PBE predicts that tetragonal Cu₂BaO₂ (I4₁/amd) has a mean electron mass of 0.37 electron masses.

r2SCAN+D3(BJ) gives rhombohedral Zn₂Cd₂MgTe₅ (R3m) a mean electron mass of 0.12 electron masses.

PBEsol gives Cd3HgMgSe5 (Cm) a mean electron mass of 0.05 electron masses.

r2SCAN+D3(BJ) predicts that a two-dimensional (2D) nanosheet of orthorhombic silicon monophosphide (Cmc2₁) (1-layer-thick film) (remark: doubtful) has a mean electron mass of 0.25 electron masses.

PBE gives monoclinic magnesium metasilicate (MgSiO₃) (C2/m) a mean electron mass of 0.38 electron masses.

r2SCAN+rVV10 predicts that a two-dimensional (2D) nanosheet of 3R-tungsten(IV) sulfide (2-layer) (remark: doubtful) has a mean electron mass of 0.63 electron masses.

WC predicts that monoclinic CdZn₅Mg₂O₈ (Pm) has a mean electron mass of 0.18 electron masses.

r2SCAN+rVV10 gives monoclinic YLaGeI₂ (P2/m) a mean electron mass of 0.35 electron masses.

LDA gives tetragonal lithium tetraselenophosphate (Li₃PSe₄) (I4̄2m) a mean electron mass of 0.95 electron masses.

PBEsol predicts that RbKSe3 (Cm) has a mean electron mass of 0.52 electron masses.

PBEsol gives Cu3TaSeS3 (R3m) a mean electron mass of 1.21 electron masses.

PBEsol predicts that trigonal Ga₉InAl₂N₁₂ (P31m) has a mean electron mass of 0.18 electron masses.

rev-vdW-DF2 predicts that PbSnO2 (P4mm) has a mean electron mass of 0.29 electron masses.

r2SCAN+D3(BJ) predicts that a two-dimensional (2D) nanosheet of β-gallium monosulfide (P6₃/mmc) (4-layer) has a mean electron mass of 0.50 electron masses.

PBE predicts that monoclinic CdZn₃Mg₂O₆ (Cm) has a mean electron mass of 0.21 electron masses.

PBE gives monoclinic FeAs₄ (C2/c) (remark: doubtful: the gap is so narrow that the bands may be inverted) a mean electron mass of 0.51 electron masses.

PBEsol gives Cs2Pb2Br5Cl (I4/mmm) a mean electron mass of 0.19 electron masses.

rSCAN predicts that a two-dimensional (2D) nanosheet of orthorhombic lead diiodide (PbI₂) (Cmce) (2-layer) has a mean electron mass of 0.27 electron masses.

r2SCAN+D3(BJ) gives PAsO4 (Pnma) a mean electron mass of 1.18 electron masses.

r2SCAN gives rhombohedral SnZn₂SiO₆ (R3) a mean electron mass of 0.27 electron masses.

PBE predicts that orthorhombic Al₃P₂As (Imm2) (remark: doubtful) has a mean electron mass of 0.33 electron masses.

PBE+D3(BJ) gives monoclinic W₃S₄Se₂ (Cm) a mean electron mass of 0.53 electron masses.

rev-vdW-DF2 gives GeSb2Se4 (R3m) (remark: doubtful: the gap is so narrow that the bands may be inverted) a mean electron mass of 0.15 electron masses.

LDA predicts that orthorhombic SnSi₅ (Imm2) (remark: doubtful: the gap is so narrow that the bands may be inverted) has a mean electron mass of 0.26 electron masses.

revPBE+D3(BJ) gives tetragonal CaSrPCl (P4/mmm) a mean electron mass of 0.26 electron masses.

r2SCAN predicts that monoclinic Ga₂InScY₂N₆ (Cm) has a mean electron mass of 0.21 electron masses.

PBEsol gives SnGeSeTe (R3m) (remark: doubtful: the gap is so narrow that the bands may be inverted) a mean electron mass of 0.10 electron masses.

r2SCAN+rVV10 predicts that monoclinic Sn₃Pb₃S₃Te₂Se (Cm) has a mean electron mass of 0.17 electron masses.

rev-vdW-DF2 gives a sheet of alpha-PbO (P4/nmm) (2 layers) a mean electron mass of 0.48 electron masses.

LDA predicts that rhombohedral Al₂GaYO₆ (R3) has a mean electron mass of 0.37 electron masses.

PBEsol predicts that SnGeSi4O12 (C2) has a mean electron mass of 0.61 electron masses.

rev-vdW-DF2 gives a two-dimensional (2D) nanosheet of orthorhombic TiZrHf₂N₄Br₄ (Fmm2) (1-layer-thick film) a mean electron mass of 0.34 electron masses.